Calculated properties

W3Al2GeSi3 in C2 / DFT (r2SCAN) / shortest Al–Si bond length 2.53 angstrom / shortest W–Ge bond length 2.56 angstrom / shortest W–Si bond length 2.57 angstrom
Cs2HgFeBr6 in I4/mmm / r2SCAN+U+rVV10 / shortest Fe–Br bond length 2.52 angstrom / shortest Hg–Br bond length 2.52 angstrom / shortest Cs–Br bond length 3.91 angstrom
magnesium ruthenium oxide MgRuO4 in P2/c, monoclinic / DFT (r2SCAN) / shortest Ru–O bond length 1.79 angstrom / shortest Mg–O bond length 2.04 angstrom
C8H24Cl2S2Sb2Sn in P21/c, monoclinic / r2SCAN+rVV10 / shortest C–H bond length 1.09 angstrom / shortest C–Sb bond length 2.11 angstrom / shortest Sn–C bond length 2.14 angstrom / shortest Sb–S bond length 2.32 angstrom / shortest Sn–Cl bond length 2.63 angstrom
calcium bismuth arsenide Ca6Bi3As in P21/c, monoclinic / r2SCAN+rVV10 / shortest Ca–As bond length 2.86 angstrom / shortest Ca–Bi bond length 3.08 angstrom
YNbSn intermetallic in P4/nmm, tetragonal / DFT (r2SCAN) / shortest Nb–Sn bond length 2.92 angstrom / shortest Y–Sn bond length 3.08 angstrom
Li3At2Cl in Imm2 / r2SCAN+rVV10 / shortest Li–Cl bond length 2.35 angstrom / shortest Li–At bond length 2.82 angstrom
C12H9O3PSe in R3c, rhombohedral / r2SCAN+rVV10 / shortest C–H bond length 1.08 angstrom / closest C–C contact distance 1.36 angstrom / shortest C–O bond length 1.36 angstrom / shortest C–P bond length 1.78 angstrom / shortest P–Se bond length 2.12 angstrom
Sc6Rh5Pt intermetallic in Cmmm, orthorhombic / DFT (r2SCAN) / shortest Sc–Rh bond length 2.78 angstrom / shortest Sc–Pt bond length 2.80 angstrom
MgAu2Zn2Ga2 in C2/m / DFT (r2SCAN) / shortest Au–Ga bond length 2.55 angstrom / shortest Au–Zn bond length 2.61 angstrom / shortest Mg–Zn bond length 2.89 angstrom
LaMg4Al2 intermetallic in Cmmm, orthorhombic / DFT (r2SCAN) / closest Al–Al contact distance 2.53 angstrom / shortest Mg–Al bond length 2.82 angstrom / shortest La–Al bond length 3.42 angstrom
Y6AgIn5 intermetallic in Cmmm, orthorhombic / DFT (r2SCAN) / shortest Y–In bond length 3.18 angstrom / shortest Y–Ag bond length 3.20 angstrom
cesium gold bromide CsAuBr4 in C2/c, monoclinic / r2SCAN+rVV10 / shortest Au–Br bond length 2.44 angstrom / shortest Cs–Br bond length 3.63 angstrom
ScBr2Cl in C2/m, monoclinic / r2SCAN+rVV10 / shortest Sc–Cl bond length 2.49 angstrom / shortest Sc–Br bond length 2.64 angstrom
lithium iridium oxide Li3IrO4 in C2/m, monoclinic / DFT (r2SCAN) / shortest Ir–O bond length 1.90 angstrom / shortest Li–O bond length 1.99 angstrom
cesium bismuth protactinium sulfide Cs2Bi2PaS6 in C2/m, monoclinic / r2SCAN+rVV10 / shortest Pa–S bond length 2.75 angstrom / shortest Bi–S bond length 2.82 angstrom / shortest Cs–S bond length 3.49 angstrom
Nb4Zn intermetallic in C2/m, monoclinic / DFT (r2SCAN) / closest Nb–Nb contact distance 2.73 angstrom / closest Zn–Zn contact distance 2.73 angstrom
ordered K1.5Na0.5Te in Ibam, orthorhombic / r2SCAN+rVV10 / shortest Na–Te bond length 3.18 angstrom / shortest K–Te bond length 3.38 angstrom
Na3MnAs2 in Ibam / DFT (r2SCAN) / shortest Mn–As bond length 2.52 angstrom / shortest Na–As bond length 2.93 angstrom
CaY2Cu9 intermetallic in R-3m, rhombohedral / DFT (r2SCAN) / closest Cu–Cu contact distance 2.49 angstrom / shortest Y–Cu bond length 2.95 angstrom / shortest Ca–Cu bond length 2.96 angstrom
NaBi(CO3)2 in C2/c / DFT (r2SCAN) / shortest C–O bond length 1.28 angstrom / shortest Bi–O bond length 2.30 angstrom / shortest Na–O bond length 2.38 angstrom
SrMgPdGa2 in Imm2 / DFT (r2SCAN) / shortest Pd–Ga bond length 2.52 angstrom / shortest Mg–Pd bond length 2.62 angstrom / shortest Sr–Ga bond length 3.33 angstrom
SrPu4S8 in C2/m / r2SCAN+rVV10 / shortest Pu–S bond length 2.68 angstrom / shortest Sr–S bond length 3.00 angstrom
Ag3(PF6)Br2 in C2/m, monoclinic / DFT (r2SCAN) / shortest P–F bond length 1.61 angstrom / shortest Ag–Br bond length 2.58 angstrom